Calculated properties

At the a dielectric-dependent hybrid + spin-orbit coupling level, BiLu0.25Al0.75O3/KSb0.75Nb0.25O3 grown on BiLu0.25Al0.75O3(001) (remark: this method failed a lab check: barrier for electrons) shows a conduction band offset of KSb0.75Nb0.25O3 with respect to BiLu0.25Al0.75O3 of -0.481 eV.
At the a dielectric-dependent hybrid + spin-orbit coupling level, the β-AlGaO<sub>3</sub>–β-Al<sub>1.5</sub>In<sub>0.25</sub>Ga<sub>0.25</sub>O<sub>3</sub> heterointerface on β-Ga<sub>2</sub>O<sub>3</sub>(−201) shows a conduction band offset of β-Al<sub>1.5</sub>In<sub>0.25</sub>Ga<sub>0.25</sub>O<sub>3</sub> with respect to β-AlGaO<sub>3</sub> of 0.199 eV, a calculated E<sub>g</sub>(β-AlGaO<sub>3</sub>) of 6.05 eV and a calculated E<sub>g</sub>(β-Al<sub>1.5</sub>In<sub>0.25</sub>Ga<sub>0.25</sub>O<sub>3</sub>) of 6.25 eV.
At the HSE06 + spin-orbit coupling level, Al0.1875Ga0.8125N/In0.25Al0.125Ga0.625N on Al0.1875Ga0.8125N(0001) shows a conduction band offset of In<sub>0.25</sub>Al<sub>0.125</sub>Ga<sub>0.625</sub>N with respect to Al<sub>0.1875</sub>Ga<sub>0.8125</sub>N of -0.773 eV, a calculated E<sub>g</sub>(Al<sub>0.1875</sub>Ga<sub>0.8125</sub>N) of 3.60 eV and a calculated E<sub>g</sub>(In<sub>0.25</sub>Al<sub>0.125</sub>Ga<sub>0.625</sub>N) of 2.44 eV.
At the a dielectric-dependent hybrid + spin-orbit coupling level, β-Ga2O3/β-Al1.5In0.5O3 on β-Al0.25Ga1.75O3(001) shows a conduction band offset of β-Al<sub>1.5</sub>In<sub>0.5</sub>O<sub>3</sub> with respect to β-Ga<sub>2</sub>O<sub>3</sub> of 0.791 eV, a calculated E<sub>g</sub>(β-Ga<sub>2</sub>O<sub>3</sub>) of 5.10 eV and a calculated E<sub>g</sub>(β-Al<sub>1.5</sub>In<sub>0.5</sub>O<sub>3</sub>) of 6.13 eV.
According to HSE06 + spin-orbit coupling, the In<sub>0.5</sub>Al<sub>0.125</sub>Ga<sub>0.375</sub>As<sub>0.6875</sub>P<sub>0.3125</sub>–In<sub>0.5</sub>Al<sub>0.125</sub>Ga<sub>0.375</sub>As heterointerface on In<sub>0.0625</sub>Ga<sub>0.9375</sub>As(001) has a conduction band offset of In<sub>0.5</sub>Al<sub>0.125</sub>Ga<sub>0.375</sub>As with respect to In<sub>0.5</sub>Al<sub>0.125</sub>Ga<sub>0.375</sub>As<sub>0.6875</sub>P<sub>0.3125</sub> of -0.148 eV, a valence band offset of In<sub>0.5</sub>Al<sub>0.125</sub>Ga<sub>0.375</sub>As<sub>0.6875</sub>P<sub>0.3125</sub> with respect to In<sub>0.5</sub>Al<sub>0.125</sub>Ga<sub>0.375</sub>As of -0.151 eV, a calculated E<sub>g</sub>(In<sub>0.5</sub>Al<sub>0.125</sub>Ga<sub>0.375</sub>As<sub>0.6875</sub>P<sub>0.3125</sub>) of 1.20 eV and a calculated E<sub>g</sub>(In<sub>0.5</sub>Al<sub>0.125</sub>Ga<sub>0.375</sub>As) of 0.902 eV.
At the HSE06 + spin-orbit coupling level, InAs/Al0.6875Ga0.3125P0.0625Sb0.9375 on InP(001) shows a conduction band offset of Al<sub>0.6875</sub>Ga<sub>0.3125</sub>P<sub>0.0625</sub>Sb<sub>0.9375</sub> with respect to InAs of 1.08 eV, a valence band offset of InAs with respect to Al<sub>0.6875</sub>Ga<sub>0.3125</sub>P<sub>0.0625</sub>Sb<sub>0.9375</sub> of -0.380 eV, a calculated E<sub>g</sub>(InAs) of 0.319 eV and a calculated E<sub>g</sub>(Al<sub>0.6875</sub>Ga<sub>0.3125</sub>P<sub>0.0625</sub>Sb<sub>0.9375</sub>) of 1.02 eV.
According to HSE06 + spin-orbit coupling, Ge/Si0.8125Ge0.1875 on Ge(001) has a conduction band offset of Si<sub>0.8125</sub>Ge<sub>0.1875</sub> with respect to Ge of -0.629 eV, a valence band offset of Ge with respect to Si<sub>0.8125</sub>Ge<sub>0.1875</sub> of 0.426 eV, a calculated E<sub>g</sub>(Ge) of 0.716 eV and a calculated E<sub>g</sub>(Si<sub>0.8125</sub>Ge<sub>0.1875</sub>) of 0.513 eV.
At the HSE06 + spin-orbit coupling level, Al0.9375Ga0.0625P/Al0.375Ga0.625P on GaP(001) shows a conduction band offset of Al<sub>0.375</sub>Ga<sub>0.625</sub>P with respect to Al<sub>0.9375</sub>Ga<sub>0.0625</sub>P of 0.350 eV, a valence band offset of Al<sub>0.9375</sub>Ga<sub>0.0625</sub>P with respect to Al<sub>0.375</sub>Ga<sub>0.625</sub>P of -0.338 eV, a calculated E<sub>g</sub>(Al<sub>0.9375</sub>Ga<sub>0.0625</sub>P) of 2.20 eV and a calculated E<sub>g</sub>(Al<sub>0.375</sub>Ga<sub>0.625</sub>P) of 2.21 eV.
According to a dielectric-dependent hybrid + spin-orbit coupling, the KTa<sub>x</sub>Sb<sub>1−x</sub>O<sub>3</sub> (x = 0.75)–YInO<sub>3</sub> heterointerface on YInO<sub>3</sub>(001) (remark: this method failed a lab check: barrier for electrons) has a conduction band offset of YInO<sub>3</sub> with respect to KTa<sub>0.75</sub>Sb<sub>0.25</sub>O<sub>3</sub> of 1.14 eV.
According to HSE06 + spin-orbit coupling, the Si<sub>1−x</sub>Ge<sub>x</sub> (x = 0.625)–Si<sub>1−x</sub>Ge<sub>x</sub> (x = 0.875) heterointerface on Si(110) has a conduction band offset of Si<sub>0.125</sub>Ge<sub>0.875</sub> with respect to Si<sub>0.375</sub>Ge<sub>0.625</sub> of 0.000640 eV, a valence band offset of Si<sub>0.375</sub>Ge<sub>0.625</sub> with respect to Si<sub>0.125</sub>Ge<sub>0.875</sub> of -0.248 eV, a calculated E<sub>g</sub>(Si<sub>0.375</sub>Ge<sub>0.625</sub>) of 0.575 eV and a calculated E<sub>g</sub>(Si<sub>0.125</sub>Ge<sub>0.875</sub>) of 0.328 eV.
At the HSE06 + spin-orbit coupling level, the GaAs<sub>1−x</sub>Sb<sub>x</sub> (x = 0.25)–Al<sub>0.75</sub>Ga<sub>0.25</sub>As<sub>0.4375</sub>Sb<sub>0.5625</sub> heterointerface on AlAs<sub>0.5</sub>Sb<sub>0.5</sub>(001) shows a conduction band offset of Al<sub>0.75</sub>Ga<sub>0.25</sub>As<sub>0.4375</sub>Sb<sub>0.5625</sub> with respect to GaAs<sub>0.75</sub>Sb<sub>0.25</sub> of 0.739 eV, a valence band offset of GaAs<sub>0.75</sub>Sb<sub>0.25</sub> with respect to Al<sub>0.75</sub>Ga<sub>0.25</sub>As<sub>0.4375</sub>Sb<sub>0.5625</sub> of 0.245 eV, a calculated E<sub>g</sub>(GaAs<sub>0.75</sub>Sb<sub>0.25</sub>) of 0.527 eV and a calculated E<sub>g</sub>(Al<sub>0.75</sub>Ga<sub>0.25</sub>As<sub>0.4375</sub>Sb<sub>0.5625</sub>) of 1.51 eV.
At the HSE06 + spin-orbit coupling level, the Al<sub>0.375</sub>Ga<sub>0.625</sub>As<sub>0.0625</sub>P<sub>0.9375</sub>–GaP heterointerface on GaP(110) shows a conduction band offset of GaP with respect to Al<sub>0.375</sub>Ga<sub>0.625</sub>As<sub>0.0625</sub>P<sub>0.9375</sub> of 0.235 eV, a valence band offset of Al<sub>0.375</sub>Ga<sub>0.625</sub>As<sub>0.0625</sub>P<sub>0.9375</sub> with respect to GaP of -0.152 eV, a calculated E<sub>g</sub>(Al<sub>0.375</sub>Ga<sub>0.625</sub>As<sub>0.0625</sub>P<sub>0.9375</sub>) of 2.14 eV and a calculated E<sub>g</sub>(GaP) of 2.22 eV.
At the a dielectric-dependent hybrid + spin-orbit coupling level, the β-Ga<sub>2</sub>O<sub>3</sub>–β-(Al<sub>x</sub>Ga<sub>1−x</sub>)<sub>2</sub>O<sub>3</sub> (x = 0.125) heterointerface on β-Al<sub>0.25</sub>Ga<sub>1.75</sub>O<sub>3</sub>(010) shows a conduction band offset of β-Al<sub>0.25</sub>Ga<sub>1.75</sub>O<sub>3</sub> with respect to β-Ga<sub>2</sub>O<sub>3</sub> of 0.234 eV, a calculated E<sub>g</sub>(β-Ga<sub>2</sub>O<sub>3</sub>) of 5.11 eV and a calculated E<sub>g</sub>(β-Al<sub>0.25</sub>Ga<sub>1.75</sub>O<sub>3</sub>) of 5.31 eV.
At the a dielectric-dependent hybrid + spin-orbit coupling level, AgNbO₃/KNb₀.₂₅Sb₀.₇₅O₃ grown on BiAl₀.₇₅Lu₀.₂₅O₃(001) (remark: this method failed a lab check: barrier for electrons) shows a conduction band offset of KNb<sub>0.25</sub>Sb<sub>0.75</sub>O<sub>3</sub> with respect to AgNbO<sub>3</sub> of 0.205 eV.
At the HSE06 + spin-orbit coupling level, In0.875Al0.125As0.375P0.625/In0.9375Al0.0625P on InP(001) shows a conduction band offset of In<sub>0.9375</sub>Al<sub>0.0625</sub>P with respect to In<sub>0.875</sub>Al<sub>0.125</sub>As<sub>0.375</sub>P<sub>0.625</sub> of 0.0934 eV, a valence band offset of In<sub>0.875</sub>Al<sub>0.125</sub>As<sub>0.375</sub>P<sub>0.625</sub> with respect to In<sub>0.9375</sub>Al<sub>0.0625</sub>P of 0.169 eV, a calculated E<sub>g</sub>(In<sub>0.875</sub>Al<sub>0.125</sub>As<sub>0.375</sub>P<sub>0.625</sub>) of 1.22 eV and a calculated E<sub>g</sub>(In<sub>0.9375</sub>Al<sub>0.0625</sub>P) of 1.48 eV.
According to HSE06 + spin-orbit coupling, the Si<sub>1−x</sub>Ge<sub>x</sub> (x = 0.75)–Si<sub>0.75</sub>Ge<sub>0.15625</sub>Sn<sub>0.09375</sub> heterointerface on Si<sub>0.25</sub>Ge<sub>0.75</sub>(001) has a conduction band offset of Si<sub>0.75</sub>Ge<sub>0.15625</sub>Sn<sub>0.09375</sub> with respect to Si<sub>0.25</sub>Ge<sub>0.75</sub> of -0.359 eV, a valence band offset of Si<sub>0.25</sub>Ge<sub>0.75</sub> with respect to Si<sub>0.75</sub>Ge<sub>0.15625</sub>Sn<sub>0.09375</sub> of 0.198 eV and a calculated E<sub>g</sub>(Si<sub>0.25</sub>Ge<sub>0.75</sub>) of 0.925 eV.